Computed values

When KC₂N₂I (C2/m, No. 12) is calculated with DFT-r2SCAN, the calculated band gap is 4.85 eV.
When Nb₄Tc₃Pd (Im3̄m, No. 229) is calculated with r2SCAN+rVV10, the calculated band gap is 0.00 eV.
We ran DFT-HSE06 on CsTlI₂F₄ (R3̄m, No. 166) and found that its calculated band gap is 3.55 eV.
We ran DFT-PBEsol on Li7Hg (Pm-3) and found that its calculated band gap is 0.00 eV.